Simulation summary

With DFT (PBEsol), we obtain for Ru₄Al₃Ga [Im3̄m, #229] a bulk modulus of 223 GPa. Calculations on TaNb [Fd3̄m, #227] with AM05 yield a lowest optical phonon at the zone centre (negative if imaginary) of 147.1 cm⁻¹. With DFT (PBEsol), we obtain for CdZn₂Te₃ [Cc, #9] (under biaxial strain of +0.75% in the (001) plane) a calculated smallest direct gap of 0.903 eV. Calculations on MnFeNi [Imm2] with r2SCAN meta-GGA yield a magnetic moment of 2.31 μB per atom. Calculations on SrTa₂S₅O [Cm, #8] ([001] axis strained uniaxially by +1%) with DFT (PBEsol) yield a volume of 21.7 Å³ per atom. With r2SCAN meta-GGA, we obtain for Mg₂CdO₃ [P3̄m1, #164] (remark: without LO-TO splitting) a highest zone-center phonon of 603 cm⁻¹. With vdW-DF2, we obtain for HfTiNi₂W₂ [Imm2, #44] a density of states within about 0.4 eV of the Fermi level of 1.198 states/eV per atom. Calculations on AgInSn₂ [P4/mmm, #123] (+6.75% shear, axes [100] and [001]) with r²SCAN+SOC (remark: doubtful) yield an energy relative to the unstrained cell of 1.359 meV/atom. With DFT (PBEsol), we obtain for MgNb₂Si₂ [P4/mbm, #127] a volume of 15.8 Å³ per atom. With PBEsol+D3(BJ), we obtain for LiTlC [F4̄3m, #216] a formation energy of 0.71 eV per atom. Calculations on CaGeO₂S [P4mm, #99] with r2SCAN meta-GGA yield a calculated band gap of 0.34 eV. Calculations on Cu₄Zn₂SiGeS₈ [Pm, #6] with DFT (PBEsol) yield a volume of 17.8 Å³ per atom. With MACE-MPA-0 (machine-learned potential), we obtain for HfNbAg [P4/nmm, #129] a volume of 19.1 Å³ per atom. With r²SCAN+rVV10, we obtain for YCo₂Sn [Fm3̄m, #225] a magnetic moment of 0.31 μB per atom. With r²SCAN+D3(BJ), we obtain for Ga₇AlS₈ [P3m1, #156] ([112̄0] axis strained uniaxially by -1%) an energy relative to the unstrained cell of 0.784 meV/atom and a uniaxial stress, positive in tension of -1.175 GPa. Calculations on Na₂GeMoN₄ [I4̄, #82] with PET-OMat-S+D3(BJ) (machine-learned potential) yield a volume of 14.0 Å³ per atom.